crystal	symmetry	measured	functional	result
ReSbTe	C2/m	-	r²SCAN+rVV10	D_calc 9.81 g/cc; cohesive energy Ec 4.32 eV atom⁻¹; N(EF) 0.37 per eV per atom
KOsO₃F₃	R3	-	r²SCAN+rVV10	D_calc 4.91 g/cc; energy relative to competing phases -51 meV/atom; cohesive energy Ec 4.46 eV atom⁻¹
VCl₃	Fddd	VCl3 (R-3): density 2.87 g/cm³ (X-ray density), cohesive energy 3.76 eV per atom (heats of formation)	PBE	D_calc 2.55 g/cc; energy relative to competing phases 13 meV/atom; cohesive energy Ec 3.70 eV atom⁻¹; N(EF) 1.08 per eV per atom
Li₂MnF₅	C2/c	-	PBE	D_calc 3.05 g/cc; energy relative to competing phases -9 meV/atom; cohesive energy Ec 4.33 eV atom⁻¹